Computed values

SrMnTeO6 in P312, neutral Kr interstitial, 27-atom cell, from the pure elements
functional: r²SCAN
defect formation enthalpy ΔHf: 4.70 eV

Cd5PbS2Se4 in Cm, neutral Se monovacancy (VSe) (site 2 of 4), relative to the pure elements, supercell of 36 atoms
functional: LDA
remark: doubtful: it includes the strain energy of another functional's geometry
defect formation enthalpy ΔHf: 3.53 eV

V3Mo2Pd intermetallic in P4/mmm, neutral Pd monovacancy (v(Pd)), relative to the pure elements, supercell of 24 atoms
functional: r²SCAN
defect formation enthalpy ΔHf: 2.29 eV

magnesium rhodium aluminum germanide Mg2RhAl4Ge2 in C2/m, neutral Ge monovacancy (VGe), relative to the pure elements, supercell of 36 atoms
functional: HSE
remark: doubtful: it includes the strain energy of another functional's geometry
defect formation enthalpy ΔHf: 1.79 eV